- an O dangling bond (backed by one Al) near the interface of amorphous Al2O3 on monolayer WSe2, 1.0 Å into the amorphous Al2O3 from interface 2: HSE06+D3(BJ) (remark: one site in one model; one charge is only metastable; a nearby site is lower; a lower state of another sort isn't counted; the defect moves or rebonds away from this site; this method missed its lab check; includes rebonding) vertical level above valence band of monolayer WSe2 (charge 0 to -1) 1.24 eV, relaxation energy after the vertical transition (charge 0 to -1) 1.68 eV, mass-weighted displacement ΔQ between the charge states (0/-1) 15.8 amu^½ Å